Calculated properties

compound	space group	system	method	result	measured
CdSc2SnO6	R3, #146	-	r2SCAN	C33 233.2 GPa; C44 65.64 GPa; VRH Poisson's ratio 0.325; longitudinal wave velocity of the polycrystalline aggregate 6.870 km/s; transverse wave speed cT in a polycrystalline solid 3.502 km/s; Debye temperature from elastic constants 504.6 K	-
Nb4Ru2NiAl9	P4mm	-	PBEsol	C33 199.9 GPa; C44 92.24 GPa; VRH Poisson's ratio 0.317; longitudinal wave velocity of the polycrystalline aggregate 6.335 km/s; transverse wave speed cT in a polycrystalline solid 3.276 km/s; Debye temperature from elastic constants 442.4 K	-
MgCdY6In4	P4/mmm	-	r2SCAN	C33 78.26 GPa; C44 51.76 GPa; VRH Poisson's ratio 0.276; longitudinal wave velocity of the polycrystalline aggregate 4.144 km/s; transverse wave speed cT in a polycrystalline solid 2.304 km/s; Debye temperature from elastic constants 256.3 K	-
Zr8Nb	I4/mmm, #139	-	PBEsol	C33 134.8 GPa; C44 32.64 GPa; VRH Poisson's ratio 0.378; longitudinal wave velocity of the polycrystalline aggregate 4.334 km/s; transverse wave speed cT in a polycrystalline solid 1.921 km/s; Debye temperature from elastic constants 232.5 K	-
TaPt6Sn	P4/mmm	-	PBEsol	C33 332.9 GPa; C44 66.28 GPa; VRH Poisson's ratio 0.357; longitudinal wave velocity of the polycrystalline aggregate 4.258 km/s; transverse wave speed cT in a polycrystalline solid 2.008 km/s; Debye temperature from elastic constants 268.2 K	-
ZrAgGa	P63/mmc, #194	-	PBEsol	C33 141.4 GPa; C44 56.04 GPa; VRH Poisson's ratio 0.294; longitudinal wave velocity of the polycrystalline aggregate 4.877 km/s; transverse wave speed cT in a polycrystalline solid 2.635 km/s; Debye temperature from elastic constants 335.6 K	-
CH4N2Se	P4/nmm, #129	-	rev-vdW-DF2	C33 51.49 GPa; C44 6.83 GPa; VRH Poisson's ratio 0.317	-
Ba3CaTi4O10	I4/mmm, #139	at the lattice parameters of Ba3EuTi4O10	PBEsol	C33 160.7 GPa; C44 62.58 GPa; VRH Poisson's ratio 0.287; longitudinal wave velocity of the polycrystalline aggregate 6.370 km/s; transverse wave speed cT in a polycrystalline solid 3.482 km/s; Debye temperature from elastic constants 482.6 K	-
HfN	P63/mmc, #194	initially P63/mmc	PBEsol	C33 581.4 GPa; C44 135.5 GPa; VRH Poisson's ratio 0.246; longitudinal wave velocity of the polycrystalline aggregate 6.064 km/s; transverse wave speed cT in a polycrystalline solid 3.518 km/s; Debye temperature from elastic constants 516.6 K	HfN (NaCl type, Fm-3m): Debye temperature = 291 K (298 K, diffraction, X-ray Debye-Waller factors); HfN (cubic, Fm-3m): Poisson's ratio = 0.25
ZrCoGe2	P4/nmm, #129	-	r2SCAN	C33 188.9 GPa; C44 103.2 GPa; VRH Poisson's ratio 0.239; longitudinal wave velocity of the polycrystalline aggregate 5.757 km/s; transverse wave speed cT in a polycrystalline solid 3.373 km/s; Debye temperature from elastic constants 441.9 K	-
CaBi4O6Br2	I4/mmm, #139	-	r²SCAN+D3(BJ)	C33 34.39 GPa; C44 23.89 GPa; VRH Poisson's ratio 0.230	-
V5CoSi2	P-4m2, #115	-	HSE06	C33 493.4 GPa; C44 114.8 GPa; VRH Poisson's ratio 0.263; longitudinal wave velocity of the polycrystalline aggregate 7.945 km/s; transverse wave speed cT in a polycrystalline solid 4.508 km/s; Debye temperature from elastic constants 650.1 K	-